First-principles data

| crystal | space group | experimental value | functional | result |
|---|---|---|---|---|
| rhombohedral N2SnSr | R-3m | - | r²SCAN+rVV10 | density 6.80 g/cm³; cohesive energy 4.26 eV/atom |
| monoclinic Cs2Fe3NaO6 | P21 | - | DFT-r2SCAN | density 4.54 g/cm³; cohesive energy 4.55 eV/atom |
| triclinic Be2Li10O7 | P-1 | - | DFT-PBE | density 2.07 g/cm³; cohesive energy 4.39 eV/atom |
| tetragonal potassium tetrachloroborate | I-42m | - | DFT-PBE | density 1.79 g/cm³; cohesive energy 3.52 eV/atom |
| orthorhombic dilithium molybdate | Fddd | Li2MoO4 (R-3): density 3.03 g/cm³ (single crystal) | DFT-PBE | density 2.59 g/cm³; energy above competing phases 26 meV/atom; cohesive energy 5.33 eV/atom |
| triclinic Li2MoNiO4 | P-1 | - | r²SCAN+U | density 5.13 g/cm³; energy above competing phases 54 meV/atom |
| defect pyrochlore CsO6TaTe | Imma | - | DFT-PBE | density 6.27 g/cm³; cohesive energy 5.28 eV/atom |
| tetragonal Cu2IO6 | P42/mnm | - | r²SCAN+rVV10 | density 6.22 g/cm³; energy above competing phases 0 meV/atom; cohesive energy 3.49 eV/atom; states at Fermi level 0.24 per eV per atom |
| tetragonal cesium octafluororhenate(VII) | P422 | - | DFT-PBE | density 4.20 g/cm³; energy above competing phases 8 meV/atom; cohesive energy 4.07 eV/atom |
| tetragonal Ag2AsB3S8 | P-4 | - | DFT-r2SCAN | density 3.77 g/cm³; energy above competing phases 101 meV/atom; cohesive energy 3.87 eV/atom |
| CaFe2P4 | I4/mmm | - | DFT-r2SCAN | density 4.03 g/cm³; energy above competing phases 129 meV/atom; cohesive energy 4.12 eV/atom; states at Fermi level 0.26 per eV per atom |
| rhombohedral silicon carbide | R-3 | SiC (moissanite, P63mc): density 3.22 g/cm³ (synthetic); SiC (phase not stated): cohesive energy 1230 kJ/mol (enthalpy of atomization) | DFT-PBE | density 2.78 g/cm³; energy above competing phases 281 meV/atom; cohesive energy 6.13 eV/atom |
| orthorhombic B2MgSi4 | Cmcm | - | DFT-PBE | density 2.61 g/cm³; energy above competing phases 138 meV/atom; cohesive energy 4.54 eV/atom; states at Fermi level 0.10 per eV per atom |
| monoclinic Al2CaO6Si | P21/c | Al2CaO6Si (Ca-Al-pyroxene, C2/c): density 3.438 g/cm³ (298 K) | DFT-r2SCAN | density 3.44 g/cm³; energy above competing phases 24 meV/atom; cohesive energy 6.39 eV/atom |
| orthorhombic B3Mn2V | Cmcm | - | DFT-r2SCAN | density 6.16 g/cm³; energy above competing phases 57 meV/atom; cohesive energy 5.51 eV/atom; states at Fermi level 0.42 per eV per atom |
| tetragonal BaCl3Cs | P4/nmm | - | r²SCAN+rVV10 | density 3.80 g/cm³; energy above competing phases 67 meV/atom; cohesive energy 4.07 eV/atom |